Computed values

According to DFT (r2SCAN), Co substituting for Nb in Sr2AlNbO6 (Fm-3m) (1 in 4) has a total magnetic moment per cell of 2 Bohr magnetons and a largest atomic spin magnetic moment of 1.342 Bohr magnetons.
At the mBEEF level, Sb substituting for Bi in MoBiF6 (R-3) (1 in 4) shows a total magnetic moment per cell of 12 Bohr magnetons and a largest atomic spin magnetic moment of 2.619 Bohr magnetons.
At the DFT-PBEsol level, Al4CuRh5(110) surface (#123) (4.2 Å film) shows a DOS within ~0.2 eV of E_F of 0.680 states/eV per atom.
At the hybrid DFT (HSE06) level, AuNb5 (#2) shows a volume per atom of 17.8 Å3/atom.
According to r2SCAN+D3(BJ), AlCl3 (#148) has a unit-cell parameter a of 5.923 Å and a lattice constant c of 17.49 Å.
According to hybrid DFT (HSE06), neutral lanthanum on the magnesium site in La4Mg3 (#10) (28-atom cell) has a DOS within ~0.4 eV of E_F of 1.049 states/eV per atom.
According to DFT-PBEsol, a thin film exposing the (110) face of Co2Fe3Mn2 (about 11 Å thick (on the ordered crystal's own axes)) has a DOS within ~0.2 eV of E_F of 1.363 states/eV per atom, a DOS spin polarization near E_F of -2.27 % and a largest atomic spin magnetic moment of 2.520 Bohr magnetons.
At the MACE-MPA-0 (machine-learned potential) level, a neutral bismuth self-interstitial in BiCaCoLa2 (#123) (30-atom cell, from the pure elements) shows an energy of formation of 1.34 eV.
According to hybrid DFT (HSE06), the (110) surface of Ti4WRu3 (P4/mmm) (4.3 Å film) (remark: doubtful: it includes the strain energy of another functional's geometry) has a surface energy γ of 2.69 J/m2.
According to r2SCAN+rVV10, substitutional gold on the tin site (3-fold site) in O4Sn3 (#14) (1 in 12) has a unit-cell parameter a of 7.635 Å, a lattice parameter b of 4.834 Å, a lattice constant c of 5.800 Å, an average distance from the impurity site to the 3 nearest atoms of 2.395 Å and a change in average atomic volume of -5.348 %.
According to DFT (r2SCAN), Ca3Co2MnP6Ru3 (#22) (remark: doubtful: it includes the strain energy of another functional's geometry) has an energy relative to the composition-weighted average of CaMnRuP2 and CaCoRuP2 in their I-4m2 forms of -3.194 meV atom⁻¹.
At the hybrid DFT (HSE06) level, Pd(0001) surface (#166) (6.8 Å film) shows a computed band gap of 0.00 eV. Measurements on bulk Pd (phase not stated) find a band gap of 0 eV (a metal, no gap).